Calculations on an O atom (bonded to 4 In at 2.11 to 2.25 Å) in amorphous In$_{2}$O$_{3}$ (defect-free, quenched sample 6) with r²SCAN (remark: such values missed their lab check; a learned potential made the glass) yield a ¹⁷O quadrupole coupling C_Q (eQV_zz/h) of 2.15 MHz and an electric field gradient asymmetry parameter of 0.17.